First-principles data

GaSb (gallium antimonide) (space group F4̄3m), Sb recoil, PKA coordinated by 4 Ga, 144-atom supercell, 0 K, recoil direction [1 0.08 0.09], 55° from the direction to a bonded neighbor, impact parameter 1.6 Å with the Ga atom 4.8 Å ahead, single trajectory, PKA energy 13.1 eV by r2SCAN molecular dynamics => PKA displacement magnitude Δr(t = 7.68 fs) 0.35 Å, PKA displacement magnitude Δr(t = 10.2 fs) 0.46 Å, PKA displacement magnitude Δr(t = 15.38 fs) 0.68 Å, PKA displacement magnitude Δr(t = 23.63 fs) 1.01 Å, PKA displacement magnitude Δr(t = 35.83 fs) 1.46 Å, PKA displacement magnitude Δr(t = 53.03 fs) 2.01 Å
AuAl₂ (purple plague) (space group Fm3̄m), tantalum diffusing by the vacancy mechanism, substituting for Al, as a complex with a vacant Al site by PBEsol on r2SCAN geometries (remark: not checked against measurements) => impurity–vacancy binding energy (positive if attractive) 0.36 eV
amorphous In-Ga oxide (In:Ga = 1:5), Ga atom (bonded to 5 O; 3.00 Å from the defect) at interstitial H (charge -1; as a hydroxyl; nearest metals Ga at 2.5 Å, Ga at 2.5 Å, Ga at 2.6 Å, Ga at 2.6 Å and Ga at 3.0 Å) by LAK on r2SCAN geometries (remark: such values missed their lab check; a learned potential made the glass; metals trap two of the electrons, and in HSE06 such forms are almost never as stable as charge +1) => ⁷¹Ga C_Q 13.9 MHz
one carbon atom introduced into the amorphous MoN structure, one cell, lowest-energy site, 5 × Mo at 2.02, 2.07, 2.07, 2.12, 2.16 Å, zero-point energy not included by RPBE on rescaled r2SCAN geometries (remark: not checked against measurements; a most stable site has a host atom moved to another place, and a lower one may have been missed; a learned potential made the glass) => solution energy at the most stable site per atom, relative to diamond 0.11 eV
a Si vacancy with added 2 H near the interface of HfO2 on Si(001), 3.1 Å into the Si from interface 1, the upper (001) face of Si against HfO2 by HSE06 hybrid DFT (remark: one site in one model; a metastable level; the passivant doesn't stay bonded at the defect; includes a wider rearrangement of the stack; its depth differs with its charge; this method missed its lab check) => ε(+3/+2) − E_VBM, Si 1.13 eV
H₃O⁺-mediated Si–N hydrolysis in the SiN_x cluster model SiF₃-NHSi(NH₂)₃ in aqueous acid, 3 additional explicit water molecules, 1 M etchant, associative mechanism by ωB97M-V/C-PCM//B3LYP-D4 (remark: this method missed its lab check) => free energy of the Si–N bond-breaking transition state TS4 relative to the isolated reactants at 25 °C -27.2 kJ mol⁻¹, ΔG(separated reactants → product complex) at 25 °C -71.5 kJ mol⁻¹
In-Zn-O in the amorphous phase (In:Zn at. ratio 2:1), In atom (neighbours O at 2.05, 2.11, 2.12, 2.20 and 2.33 Å; nearest metal Zn at 3.03 Å; 2.74 Å from the defect) at interstitial H (charge +1; as a hydroxyl; nearest metals In at 2.6 Å, In at 2.6 Å, In at 2.7 Å, Zn at 2.8 Å and Zn at 2.9 Å) by r2SCAN meta-GGA (remark: such values missed their lab check, which had only other elements; a learned potential made the glass) => QCC C_Q for In-115 284 MHz, asymmetry η_Q of the quadrupole coupling tensor 0.71
amorphous In-Zn oxide (In:Zn = 1:5), Zn atom (bonded to 5 O; to 4 O without the defect; 2.47 Å from the defect) at interstitial H (charge -1; as a hydroxyl; nearest metals Zn at 2.2 Å, Zn at 2.3 Å, Zn at 2.4 Å, Zn at 2.4 Å and Zn at 2.5 Å) by r2SCAN meta-GGA (remark: not checked against measurements; a learned potential made the glass; metals trap two of the electrons, and in HSE06 such forms are almost never as stable as charge +1; includes a lasting rearrangement of the glass; without the cell's charged background, about 0.2 eV higher per unit of positive charge; with the core hole its sign may differ) => initial-state chemical shift of the Zn 1s binding energy from its mean in the defect-free film -0.34 eV, initial-state Zn 1s core-level shift (CLS) from the same atom's binding energy in the pristine structure -0.28 eV
O vacancy with added 2 F near the interface of SiO2 on the polar faces of 4H-SiC, in a-SiO₂ 2.6 Å from interface 1, the Si-face 4H-SiC(0001)/a-SiO₂ interface by HSE06 hybrid DFT (remark: one site in one model; not checked against measurements) => binding energy (positive if bound) relative to 2 separate atoms of interstitial F 3.2 Å into the amorphous SiO2 (Fermi level at the VBM of 4H-SiC) 7.66 eV, binding energy (positive if bound) relative to 2 separate atoms of interstitial F 3.2 Å into the amorphous SiO2 (Fermi level at mid-gap of 4H-SiC) 6.13 eV, binding energy (positive if bound) relative to 2 separate atoms of interstitial F 3.2 Å into the amorphous SiO2 (Fermi level at the CBM of 4H-SiC) 3.00 eV
NH₂/NH-terminated β-Si₃N₄(0001) (6.0 NH₂/nm², 6.0 NH/nm²), etch step (*N)2(*NH)Hf(NH2) + HCl(g) → (*N)2(*NH)HfCl + NH3(g) (HCl replacing NH2; Hf in place of the reacting Si atom; the site also has a dative bond to *NH), simulation cell of 1.50 nm² by rev-vdW-DF2//r2SCAN+rVV10 (remark: r2SCAN+rVV10 missed its lab check on barriers; a barrierless path may exist; a higher saddle may lie on the way; the saddle covers only a later part of the step; the saddle covers only part of the step; the saddle may be that of another motion) => ΔE‡_rev (adsorbed products → TS) 0.30 eV
the aqueous cleavage of the Si-Si bond of Si(OH)3-SiH2CH3 (a cluster model of carbon-doped silicon) by water, 3 further explicit waters, in pure water, associative path by DLPNO-CCSD(T)/CBS//B3LYP-D4 plus ωB97M-V/SMD solvation (remark: this method missed its lab check) => Gibbs free energy of the reactant complex relative to the separated reactants at 25 °C 13.6 kJ mol⁻¹, Gibbs free energy of the first transition state (Si-O bond formation and 3 H transfers) relative to the separated reactants at 25 °C 118.8 kJ mol⁻¹, free energy ΔG of the reaction intermediate referenced to infinitely separated reactants (adduct, 25 °C) 58.0 kJ mol⁻¹, ΔG‡ of TS2 for Si–Si scission with 4 H transfers at 25 °C, measured from the separated reactants 135.6 kJ mol⁻¹, ΔG(separated reactants → product complex) at 25 °C -100.2 kJ mol⁻¹
reaction Ta(NH3)Cp(CO)3* → Ta(NH3)Cp(CO)2* + CO* on N-terminated ε-TaN(10-11) by rev-vdW-DF2 (remark: this method puts whole depositions too far uphill; a bond is so stretched that an adsorbate may be little more than its pieces; a pose with a barely broken bond is lower) => ΔE_r (each adsorbed species calculated separately) -0.89 eV
amorphous phase of In-Ga-Zn-O with 2:1:2 cation stoichiometry, O atom (bonded to 1 In, 1 Ga and 2 Zn at 1.85 to 2.23 Å), pristine, quenched model 6 by LAK on r2SCAN geometries (remark: such values missed their lab check; a learned potential made the glass) => C_Q (e²qQ/h) of ¹⁷O -2.73 MHz
rhombohedral molybdenum disulfide, manganese atom occupying a molybdenum lattice site by HSE06 hybrid DFT (remark: less sure for a partly filled d or f shell; this method missed its lab check) => acceptor ionization energy (0/−1) 0.57 eV, E_CBM - E(0/−1) 0.73 eV
reactant complex of the gas-phase ligand exchange NiCp(NO) + AlCl3 → NiCl(NO) + AlCpCl2, spin singlet by ωB97X-D3(BJ) (remark: spin-contaminated) => Ni–C separation for the bond that undergoes scission in the reaction 2.04 Å, bond order (Mayer) of the Ni–C bond broken on going from reactants to products 2.02, Al–Cl separation for the bond that undergoes scission in the reaction 2.20 Å, bond order (Mayer) of the Al–Cl bond broken on going from reactants to products 0.85, separation of the nickel and chlorine atoms between which the reaction forms a bond 2.31 Å, Ni–Cl Mayer BO (bond made in the reaction) 0.51
free-standing (101) slab of tetragonal (P42/nmc) Hf₀.₅Zr₀.₅O₂ with 6 cation layers, indices on the 3.6×3.6×5.2 Å cell, Hf/Zr in alternate planes, no passivation, 2 Sc_Hf and 1 V_O per 45 Å² supercell, dopants in the top cation layer by r2SCAN+rVV10 (remark: not checked against measurements; the doped film is only metastable) => Sc doping energy relative to bixbyite Sc₂O₃ as reactant and monoclinic HfO₂ as product -0.137 eV per Sc, change in vacuum-level offset upon doping (face nearer the dopants minus far face) -0.22 eV
Pt atom occupying an Ta site in amorphous Ir₄₅Ta₅₅, averaged over sites by RPBE on r2SCAN geometries (remark: the same calculation in r2SCAN missed its lab check; a learned potential made the glass; only 2 sites gave a value; sites were chosen for an easy hop of the host's atom) => difference in vacancy-mediated diffusion activation energy from Ta self-diffusion, taken as barrier difference less vacancy binding energy 0.27 eV
amorphous Al2O3 on amorphous InGa3Zn2O8, Ga atom (bonded to 4 O at 1.80 to 1.87 Å; 2.0 Å from the defect's centre; 5.2 Å into the amorphous InGa3Zn2O8 from the interface) at an O vacancy (charge +2; 6.5 Å into the amorphous InGa3Zn2O8 from the interface) in a stack by HSE06 hybrid DFT (remark: one small model of the interface; includes a wider rearrangement of the stack; atoms move off their sites) => IAO partial charge on Ga in the ground state 1.08 e
WC (tungsten carbide) (space group P6̄m2), scandium diffusing by the vacancy mechanism, substituting for W, as a complex with a vacant W site by PBEsol on r2SCAN geometries (remark: not checked against measurements; may not be converged with the cell's size) => impurity–vacancy binding energy (positive if attractive) 0.67 eV
the gas-phase ligand exchange IrHF5 + AlH3 → IrH2F4 + AlH2F by ωB97M-V//ωB97X-D3(BJ) (remark: not checked against measurements; a species has a lower, rearranged form; strong spin-orbit coupling is left out) => enthalpy of reaction at 298 K -345.8 kJ mol⁻¹, Gibbs free energy of the products relative to the reactants at 100 °C and 1 bar -352.0 kJ mol⁻¹, Gibbs free energy of the products relative to the reactants at 200 °C and 1 bar -354.1 kJ mol⁻¹, Gibbs free energy of the products relative to the reactants at 300 °C and 1 bar -356.1 kJ mol⁻¹, Gibbs free energy of the products relative to the reactants at 400 °C and 1 bar -358.2 kJ mol⁻¹
In-Ga-O in the amorphous phase (In:Ga at. ratio 1:2), O atom (bonded to 1 In and 2 Ga at 1.80 to 2.21 Å), pristine, quenched model 6 by LAK on r2SCAN geometries (remark: such values missed their lab check; a learned potential made the glass; the sign means little, as η is near 1) => C_Q (e²qQ/h) of ¹⁷O -4.63 MHz
Cl adatom on Pt-precovered (7.6 per nm²), Si-terminated PtSi(011) (axes b < a < c), in-plane cell area 1.58 nm² by r2SCAN+rVV10//rev-vdW-DF2 (remark: the same calculation in rev-vdW-DF2 missed its lab check on clean surfaces; the surface itself rearranges; the layer has a lower arrangement that the search missed) => adsorption energy, with more negative values meaning stronger binding -3.56 eV, shift in adsorption energy vs. the clean surface (positive if weaker) 0.44 eV
AlN (aluminum nitride), palladium atom occupying an aluminum lattice site, charge +1, spin 1, about C3v symmetry, nucleus: Al with 4 N at 1.88 to 1.98 Å, 4.82 Å from the atom with the most spin by r2SCAN on HSE06 geometries => aluminum-27 nuclear quadrupole coupling eQV_zz/h 7.00 MHz, Voronoi spin population of the atom 0.000 electrons
reactant complex of the gas-phase ligand exchange Cu(iPr-amd) + Al(N(CH3)2)3 → Cu(N(CH3)2) + Al(N(CH3)2)2(iPr-amd), singlet; iPr-amd: N,N'-diisopropylacetamidinate by ωB97M-V//ωB97X-D3(BJ) (remark: not checked against measurements) => H(298 K) − ΣH(free reactants, 298 K) -152.2 kJ mol⁻¹